First-principles data

## O20Sn3Ta7 (Cc)
r²SCAN results
energy relative to competing phases: 67 meV atom⁻¹
total density of states (TDOS) at EF: 0.17 per eV per atom

## GeS8Sc2Zr2 (C2/m)
r²SCAN results
calculated density: 3.34 g/cm^3
energy relative to competing phases: 30 meV atom⁻¹
cohesive energy per atom: 5.30 eV per atom

## In34N36W (P3), (10-10) facet
r²SCAN results
remark: may be polar
surface energy: 1.58 J m-2

## In4RuSr (Pmma), (101) facet
r²SCAN results
surface energy: 0.88 J m-2

## BNaO8Si3 (P21)
r²SCAN+rVV10 results
calculated density: 2.67 g/cm^3
energy relative to competing phases: 28 meV atom⁻¹
cohesive energy per atom: 6.31 eV per atom
measured: BNaO8Si3 (reedmergnerite, P-1): density 2.77 g/cm³ (from X-ray cell)

## Cu2Ga2S3Te (C2)
r²SCAN results
E_f: -0.58 eV per atom

## O11Sr3Ti4 (Cccm)
r²SCAN+U results
net magnetic moment μ: 0.00 Bohr magnetons per atom

## In23NbS48Sb8 (Pm), (101) facet
r²SCAN results
remark: may be polar
surface energy: 0.15 J m-2

## Mg2Ta2Mo3N8 (Cmc21)
PBEsol results
calculated density: 8.75 g/cm^3
energy relative to competing phases: 1 meV atom⁻¹

## Ni3SbSn2 (Immm)
r²SCAN results
elastic shear modulus: 59 GPa
elastic modulus (E): 154 GPa

## thorium nitride fluoride (R-3m), (0001) facet
r²SCAN+rVV10 results
surface energy: 0.42 J m-2

## AlB6Ga5O18 (P-3), (10-13) facet
r²SCAN results
surface energy: 1.19 J m-2

## CBTS (Ama2)
HSE06 results
E_f: -0.96 eV per atom

## Nb2O10Sr5 (P21)
r²SCAN+rVV10 results
energy relative to competing phases: 44 meV atom⁻¹

## CsO2Sc (Pbca)
r²SCAN results
elastic shear modulus: 22 GPa
elastic modulus (E): 56 GPa

## Pt7Ta (P4/mmm), (201) facet
r²SCAN results
surface energy: 1.84 J m-2

## Ir3NiSi2 (P-4m2)
r²SCAN results
compression modulus: 249 GPa

## GaGe4Ni3Si (Imm2), (101) facet, sites: 2
the study of adsorption in the RPA (on RPBE's orbitals and structures) results
RPA site energy difference for adsorbed H (atop minus most favorable other site): -0.21 eV
RPA energy of CO bound to a single surface atom minus that at its lowest-energy other site: -0.27 eV

## K2PdS12Si5 (I4/mcm), (110) facet
r²SCAN results
surface energy: 0.09 J m-2

## B2O11Sn4 (P2/c)
r²SCAN results
compression modulus: 173 GPa

## Cu6GaGe (P-6m2)
r²SCAN results
V/N: 12.3 Å^3/atom

## LaPdSe (P4/nmm)
r²SCAN results
V/N: 24.5 Å^3/atom

## N4OSc5 (I4/m)
r²SCAN results
calculated density: 4.38 g/cm^3
energy relative to competing phases: -1 meV atom⁻¹
cohesive energy per atom: 6.67 eV per atom
total density of states (TDOS) at EF: 0.15 per eV per atom

## Bi5Er8Pb3Te24 (Cm)
r²SCAN+rVV10 results
compression modulus: 32 GPa

## Cu2Ga6Ti3Zn (P4/mmm), (113) facet, slab: large
RPBE results
E_ads(H) from RPBE: -0.30 eV

## CuN32Ni15Th16 (I4/m)
r²SCAN results
computed electronic band gap: 0.00 eV

## AgNiO4V (P4122)
r²SCAN results
elastic shear modulus: 45 GPa
elastic modulus (E): 123 GPa

## Ni6Pt5Ru (Pmmm)
r²SCAN results
highest magnetic moment on any atom: 1.77 μ_B
net magnetization: 0.70 T
magnitude of the spin polarisation P at the Fermi energy: 62 %
energy by which FM order is favored over the best competing order: 35 meV per magnetic atom

## Ta3Si (Cmcm)
r²SCAN results
lowest energy change on exchanging the positions of two dissimilar atoms: 4.15 eV

## O6Ra4Th (R-3c)
r²SCAN results
E_f: -2.95 eV per atom

## Mg5O4(OH)F (P-3m1)
r²SCAN+rVV10 results
calculated density: 3.29 g/cm^3
energy relative to competing phases: 35 meV atom⁻¹
cohesive energy per atom: 5.09 eV per atom

## PbS2Sr (P4/mmm), (110) facet
r²SCAN+rVV10 results
ionisation energy: 4.22 eV